{"formula": "tetragonal thorium nitride bromide", "sg": "P4/nmm, No. 129", "case": "holes", "xc": "r2SCAN+SOC", "S at carrier concentration 1e+18 cm⁻³ and T = 900 K [μV/K]": 809, "S at carrier concentration 1e+19 cm⁻³ and T = 900 K [μV/K]": 611, "S at carrier concentration 1e+20 cm⁻³ and T = 900 K [μV/K]": 413, "S at carrier concentration 1e+21 cm⁻³ and T = 900 K [μV/K]": 216}
{"formula": "orthorhombic tungsten trioxide", "sg": "Pbcm, No. 57", "case": "electrons", "xc": "r2SCAN+SOC", "S at carrier concentration 1e+18 cm⁻³ and T = 900 K [μV/K]": -639, "S at carrier concentration 1e+19 cm⁻³ and T = 900 K [μV/K]": -441, "S at carrier concentration 1e+20 cm⁻³ and T = 900 K [μV/K]": -250, "S at carrier concentration 1e+21 cm⁻³ and T = 900 K [μV/K]": -93}
{"formula": "rhombohedral AgBi(SO₄)₂", "sg": "R3̄, No. 148", "case": "electrons", "xc": "r2SCAN+SOC", "S at carrier concentration 1e+18 cm⁻³ and T = 900 K [μV/K]": -730, "S at carrier concentration 1e+19 cm⁻³ and T = 900 K [μV/K]": -532, "S at carrier concentration 1e+20 cm⁻³ and T = 900 K [μV/K]": -334, "S at carrier concentration 1e+21 cm⁻³ and T = 900 K [μV/K]": -141}
{"formula": "Sr3V2O8", "sg": "R-3m", "case": "holes", "xc": "HSE06+SOC", "S at carrier concentration 1e+18 cm⁻³ and T = 900 K [μV/K]": 845, "S at carrier concentration 1e+19 cm⁻³ and T = 900 K [μV/K]": 647, "S at carrier concentration 1e+20 cm⁻³ and T = 900 K [μV/K]": 448, "S at carrier concentration 1e+21 cm⁻³ and T = 900 K [μV/K]": 250}